First-principles data

Compound, Symmetry, Case, Functional, Remark, Net magnetic moment [μB/atom], experimental value
tetragonal BaMnAs, P4/nmm, -, LDA (VWN), -, 0.6, -
hexagonal Cd2MnSe3, P6_3mc, -, HISS, not the ground state, 0.8, -
cubic Sc3CoAl4, Im-3m, -, DFT (PBEsol), -, 0.2, -
tetragonal Cs2NiF5, P4/mmm, uniaxial strain ∥ [001]: -3.6%, AM05+U, -, 0.0, -
Rb2PdCuF6, Fm-3m, -, DFT (PBEsol), -, 0.1, -
orthorhombic Mn5Si, Cmmm, -, PBEsol+SOC, -, 0.5, -
hexagonal Mn3Ge, P63/mmc, -, BLYP, -, 2.1, "Mn3Ge (D0_22, I4/mmm): saturation moment per atom 0.23 μB (298 K, composition Mn3.4Ge)"
orthorhombic MnCo2Sn3, Cmmm, "+2% equibiaxial strain in (100), other strain components zero", OFR2, -, 0.6, -
ScTiFe4, F-43m, -, DFT (r2SCAN), doubtful, 1.1, -
triclinic CuNb2O6, P-1, -, DFT (r2SCAN), not the ground state, 0.1, -
cubic ZrFe4Au, F-43m, "-1.5% equibiaxial strain in (001), other strain components zero", HISS, -, 1.7, -
rhombohedral CaLa2CrO6, R-3, -, DFT-LDA, -, 0.2, -